crystal  space group  case  theory  remark  result
Mn₆SSe₂Te₃  Pm, #6  lattice fixed to that of Mg₆SSe₂Te₃  r2SCAN meta-GGA  -  frequency of the lowest Γ-point optical mode (negative values denote imaginary frequencies) 36.98 cm⁻¹
Zn₄BeS₄Se  Imm2, #44  -  HISS+SOC  -  theoretical band gap 3.79 eV
FeCo2Ga  Fm-3m  +1.6% biaxial strain in the (001) plane  r2SCAN meta-GGA  without LO-TO splitting  ω_max(Γ) 261 cm⁻¹
CdAg₂GeSe₃Te  Cm, #8  +0.8% isotropic strain within the (010) plane  vdW-DF2  -  frequency of the lowest Γ-point optical mode (negative values denote imaginary frequencies) 23.37 cm⁻¹
Ca₂AsPS₆  R3, #146  -1% isotropic strain within the (0001) plane  DFT-LDA  -  theoretical band gap 2.17 eV
ordered Ga₀.₂₅Al₀.₂₅In₀.₅P₀.₂₅As₀.₇₅  Pmm2, #25  -  optB88-vdW  doubtful: the gap is so narrow that the bands may be crossed or inverted  theoretical minimum direct band gap 0.097 eV
zirconium indium tin nitride Zr₄InSnN₂  P-6m2, #187  -  PET-OMat-S (machine-learned potential)  -  Hill shear modulus 64.13 GPa; Young's modulus (Voigt–Reuss–Hill average) 164.9 GPa; second-order elastic constant C11 201.5 GPa; second-order elastic constant C12 94.39 GPa; second-order elastic constant C13 86.24 GPa; second-order elastic constant C33 219.2 GPa
intermetallic CoMn₈  I4/mmm, #139  -  PET-OMat-S (machine-learned potential)  not the ground state  bulk elastic modulus 98 GPa
ordered In₀.₇₅Ga₀.₂₅P₀.₅As₀.₅  Amm2, #38  -  r2SCAN meta-GGA  -  lattice parameter a 4.158 angstrom; b-axis lattice constant 8.351 angstrom; cell length c 11.82 angstrom; calculated density 5.065 g/cm^3; ⟨dNN⟩ 2.501 angstrom
intermetallic HfRu₂In  P4/mmm, #123  -  r2SCAN meta-GGA  -  lattice parameter a 4.489 angstrom; cell length c 3.270 angstrom; calculated density 12.49 g/cm^3; ⟨dNN⟩ 2.777 angstrom
La₃Y₂LuSb₃Bi₃  Cm, #8  -  optB88-vdW  -  electronic DOS in a window of about ±0.4 eV centered on the Fermi energy 0.179 states/eV per atom
cadmium zinc sulfide CdZn₂S₃  P3m1, #156  +2.4% biaxial strain in (11-20), no Poisson relaxation  DFT-LDA  -  electron band mass 0.14 m₀